DFT results

transition-state theory on rev-vdW-DF2//r2SCAN+rVV10 (no better than guessing on published processes) run on bare W(110) versus amorphous Si3N4 with 4.3 NH2 and 4.3 NH per nm², initial uptake of (diisopropylamino)silane with no inhibitor, precursor at 10 Pa (remark: this method missed its lab check on sticking probabilities; first steps on ideal surfaces, not a film's selectivity; one patch of a glass that a learned potential made; the slab has a lower form; this approach missed its lab check on selectivity; uptake on Si3N4 may be too low; uptake on W(110) may be too high) finished: log10 of the uptake selectivity for W(110) over Si3N4 (ratio of rates) at 150 °C = 13.3, log10 of the uptake selectivity for W(110) over Si3N4 (ratio of rates) at 250 °C = 12.0, log10 of the uptake selectivity for W(110) over Si3N4 (ratio of rates) at 350 °C = 11.1